Calculated properties

Q: What does GLLB-SC give for MgBePb₂P₄ in I-4 (remark: doubtful)?
A: The electron effective mass m* is 0.22 m₀.